Q: What does LAK give for SrPdPt (Imma) (1 + 1 superlattice)?
A: The calculated bandgap is 0.0 eV.

Q: What does rVV10 give for Au2Bi2PNCl2 (R3m) (1 + 1 superlattice)?
A: The electronic DOS in a window of about ±0.4 eV centered on the Fermi energy is 0.370 states/eV per atom.

Task: estimate the PBE+D3(BJ) result for a 2D slab of Bi2Se2Te.
Answer: ionization potential 5.9 eV

Task: estimate the DFT-r2SCAN result for MoWGe2Si2 (Cmm2) (2 + 2 superlattice).
Answer: density 9.357 g/cm^3, ⟨d_NN⟩ 2.619 Å, length of lattice vector a 4.624 Å, cell parameter along the b axis 7.996 Å, c 9.239 Å and mean W–neighbor distance (10 nearest neighbors) 2.663 Å